## Na₃GaF₆ [Ia3̄, cubic]
HSE06 results
net magnetic moment: 0.00 μB/atom